First-principles data

Task: estimate the r²SCAN+D3(BJ) result for a sheet of GeAsSe [C2/m] (1 layer).
Answer: formation energy from the elements 0.0 eV/atom

Task: estimate the DFT (PBEsol) result for Zr₂HfMn₂S₈ [C2/m].
Answer: formation energy from the elements -1.2 eV/atom

Q: What does DFT (PBEsol) give for Hg₃CdMgO₅ [Cm]?
A: The formation energy from the elements is -0.9 eV/atom.

Task: estimate the PET-MAD-S 1.6 (machine-learned potential) result for Sc₈TeS₃ [I4mm].
Answer: formation energy from the elements -1.2 eV/atom

Task: estimate the DFT (r2SCAN) result for WNb₄Ge₃ [I4/mcm].
Answer: formation energy from the elements -0.4 eV/atom

Q: What does DFT (r2SCAN) give for Al₂ScB₃N₆ [Cm] (remark: doubtful: it includes the strain energy of another functional's geometry)?
A: The formation energy from the elements is -1.1 eV/atom.

Q: What does DFT (PBEsol) give for K₃F₂Br [Immm]?
A: The formation energy from the elements is -2.4 eV/atom.

Task: estimate the hybrid DFT (HSE06) result for Rb₂PoBr₆ [Fm3̄m].
Answer: formation energy from the elements -1.2 eV/atom

Task: estimate the hybrid DFT (HSE06) result for Ir₄PdNiSi₄ [C2/m].
Answer: formation energy from the elements -0.7 eV/atom

Q: What does DFT (PBEsol) give for Cu₂RuTa [I4/mmm]?
A: The formation energy from the elements is -0.1 eV/atom.

Task: estimate the DFT (r2SCAN) result for Cr₅V₄ [I4/mmm].
Answer: formation energy from the elements 0.1 eV/atom

Q: What does optB86b-vdW give for Zr₅Te₆ [P3̄m1] (remark: doubtful: it includes the strain energy of another functional's geometry)?
A: The formation energy from the elements is -0.9 eV/atom.

Task: estimate the DFT (r2SCAN) result for β-FeBiO₃ [Pnma] (remark: not the ground state).
Answer: formation energy from the elements -1.4 eV/atom

Task: estimate the PET-MAD-S 1.6 (machine-learned potential) result for Ge3Sn3Si2 [Cm].
Answer: formation energy from the elements 0.1 eV/atom

Task: estimate the r²SCAN+SOC result for Mo₂VTiN₄ [P6̄m2].
Answer: formation energy from the elements -1.0 eV/atom

Task: estimate the DFT (PBEsol) result for TaTl₂KSe₄ [I4̄2m].
Answer: formation energy from the elements -0.7 eV/atom

Q: What does hybrid DFT (HSE06) give for AuSrP [Pmmm] (remark: doubtful: it includes the strain energy of another functional's geometry)?
A: The formation energy from the elements is -0.9 eV/atom.

Task: estimate the DFT (PBEsol) result for BiFe₂CaO₆ [R3] (remark: doubtful).
Answer: formation energy from the elements -1.7 eV/atom

Task: estimate the PET-OMat-S (machine-learned potential) result for Eu₂CN₂Cl₂ [C2/m].
Answer: formation energy from the elements -1.7 eV/atom

Q: What does PET-MAD-S 1.6+D3(BJ) (machine-learned potential) give for Zn₂Si₂PAs₃ [C2]?
A: The formation energy from the elements is -0.3 eV/atom.

Task: estimate the DFT (r2SCAN) result for TiRb₃Cl₆ [R3̄].
Answer: formation energy from the elements -2.1 eV/atom

Q: What does DFT (PBEsol) give for In₂Ni₅Co [I4/mmm]?
A: The formation energy from the elements is 0.0 eV/atom.

Task: estimate the DFT (PBEsol) result for La4RhIn [C2/c].
Answer: formation energy from the elements -0.4 eV/atom

Q: What does DFT (PBEsol) give for SnAuCu [I4/mmm]?
A: The formation energy from the elements is -0.1 eV/atom.

Task: estimate the r²SCAN+D3(BJ)-ATM result for IrLi₄O₄ [I4/m] (remark: not the ground state).
Answer: formation energy from the elements -1.7 eV/atom

Task: estimate the PET-OMat-S (machine-learned potential) result for MnTl₂GeCl₆ [R3̄] (remark: not the ground state).
Answer: formation energy from the elements -1.2 eV/atom

Task: estimate the hybrid DFT (HSE06) result for Zr₂MgN₃ [Pnma] (remark: doubtful: it includes the strain energy of another functional's geometry).
Answer: formation energy from the elements -1.6 eV/atom

Q: What does DFT (PBEsol) give for ScLuMgB₆ [P6̄m2]?
A: The formation energy from the elements is -0.6 eV/atom.

Task: estimate the r²SCAN+SOC result for BiSnAu₃Sb [Cmcm] (remark: doubtful: it includes the strain energy of another functional's geometry).
Answer: formation energy from the elements 0.0 eV/atom

Task: estimate the DFT (LDA) result for a sheet of SrMgBiI [R-3m] (1 layer) (remark: doubtful: it includes the strain energy of another functional's geometry).
Answer: formation energy from the elements -1.1 eV/atom

Q: What does DFT (PBEsol) give for CdCa₃O₂S₂ [Pmm2]?
A: The formation energy from the elements is -2.1 eV/atom.

Task: estimate the PET-OMAD-S (machine-learned potential) result for Sr₂Li₄AsPH₂ [Amm2].
Answer: formation energy from the elements -0.8 eV/atom